Simulation summary

Task: estimate the DFT (PBEsol) result for YAl2 (P63/mmc) (remark: doubtful: the average over energy may be far from the value at the Fermi level itself, and can even change the other way).
Answer: N(E) within ~0.4 eV of E$_{F}$ 0.575 states/eV per atom

Task: estimate the DFT (PBEsol) result for Si4CGe3 (Amm2).
Answer: N(E) within ~0.4 eV of E$_{F}$ 0.122 states/eV per atom

Task: estimate the DFT (PBEsol) result for Ge$_{5}$C (P2$_{1}$, #4) ([010] axis strained uniaxially by +1.5%).
Answer: N(E) within ~0.4 eV of E$_{F}$ 0.327 states/eV per atom

Task: estimate the BEEF-vdW result for La6BiS12 (R-3) (remark: doubtful).
Answer: N(E) within ~0.4 eV of E$_{F}$ 0.361 states/eV per atom